Computed values

Compound  Space group  Method  Result
Hf2PdPt9  P4/mmm  r²SCAN  reflectance (450 nm) 55 %; reflectance (550 nm) 62 %; reflectance (633 nm) 63 %; reflectance (650 nm) 62 %
C12H8F2N2  P21/c, No. 14  r2SCAN+rVV10  elastic constant (C44) 4.3 GPa; elastic constant (C55) 9.4 GPa; elastic constant (C66) 3.5 GPa; elastic constant (C15) -4.5 GPa; elastic constant (C25) 2.1 GPa; elastic constant (C35) -3.3 GPa
NaGdPd2F8  I422, No. 97  r²SCAN  mean Bader basin volume (Na) 8.3 Å³; mean Bader basin volume (Gd) 13.9 Å³; mean Bader basin volume (Pd) 16.4 Å³; mean Bader basin volume (F) 13.2 Å³
CeBi2O4Br  P4/mmm, No. 123  HSE  sizes of the largest moments within atomic spheres (Ce) 0.93 μB